DFT results

We ran rVV10 on L12 UIn3 (remark: not the ground state) and found that its magnetization M is 0.7 Bohr magnetons per atom.